Q: What does DFT-r2SCAN give for orthorhombic Er2Rh2Al [Immm, no. 71] (remark: 4f moments left out)?
A: The net spin moment is 0.0 μ_B/atom.

Q: What does DFT-r2SCAN give for tetragonal Ca12Al14O33 (dodecacalcium hepta-aluminate) [I-4, no. 82]?
A: The shear elastic modulus is 54 GPa and the Young modulus is 138 GPa.

Task: estimate the DFT-r2SCAN result for trigonal Sc2PCl2 [P-3m1, no. 164].
Answer: shear elastic modulus 17 GPa and Young modulus 43 GPa

Q: What does DFT-r2SCAN give for orthorhombic MnTi2O4 [Pnnm, no. 58]?
A: The maximum local moment m_max is 3.90 μB, the magnetization is 0.45 T and the energy advantage of parallel spin alignment over the best alternative arrangement is 5 meV per magnetic atom.

Task: estimate the r2SCAN+U result for monoclinic CsCrV2O7 [P2/c, no. 13].
Answer: atomic volume 13 Å³/atom

Task: estimate the DFT-r2SCAN result for the (113) facet of tetragonal Pd7Au5 [P-4m2, no. 115].
Answer: workfunction 5.3 eV

Q: What does DFT-r2SCAN give for the (103) facet of tetragonal NaAu4Cd2 [I4/mmm, no. 139]?
A: The workfunction is 4.1 eV.

Q: What does DFT-r2SCAN give for monoclinic Ba7MgSn12O32 [Cm, no. 8]?
A: The r2SCAN high-frequency relative permittivity is 3.43.

Task: estimate the DFT-r2SCAN result for O(i) in cubic Ti4C3N [Pm-3m, no. 221].
Answer: change in total magnetic moment of the cell on adding one O atom 0.00 μB

Task: estimate the DFT-r2SCAN result for a neutral N vacancy in CaMg2N2 [P-3m1].
Answer: vacancy-induced Δμ_tot 1 μB

Q: What does DFT-r2SCAN give for skutterudite PrRu4As12 (remark: 4f moments left out)?
A: The net spin moment is 0.0 μ_B/atom.

Task: estimate the DFT-r2SCAN result for tetragonal ZnAl60Si15 [I4, no. 79] (without spin polarization).
Answer: theoretical bandgap 0.0 eV

Task: estimate the DFT-r2SCAN result for tetragonal Mn3Al5 [P4/mmm, no. 123] (without spin polarization).
Answer: atomic volume 13 Å³/atom

Q: What does DFT-r2SCAN give for monoclinic Na3GdI6 [C2, no. 5]?
A: The shear elastic modulus is 6 GPa and the Young modulus is 16 GPa.

Q: What does the study of doping limits (r2SCAN+rVV10, against HSE06's band edges) give for rhombohedral NaGe3SbTe5 [R3m, no. 160]?
A: The upper limit of the Fermi level under n-type doping, measured down from the CBM is 0.903 eV and the p-type pinning energy relative to the VBM is 0.22 eV.

Task: estimate the DFT-r2SCAN result for the (110) facet of orthorhombic LiMg2Ag2 [Cmcm, no. 63].
Answer: workfunction 3.2 eV